Compound, Space group, Method, Volume [Å³/atom]
SnCd4S6, Cc, PET-OMat-S+D3(BJ) (machine-learned potential), 24.4